crystal, symmetry, system, method, result
Sr3WO6, C2/m, "+2% biaxial strain in the (010) plane, other dimensions held", HSE06, ⟨dNN⟩ 2.109 Å; distance from tungsten to the closest atom in its first coordination shell 1.935 Å; d_max from W to its first coordination shell 1.938 Å
V7Ge, I4/mmm, -, PBEsol, volume per atom 13.1 Å³/atom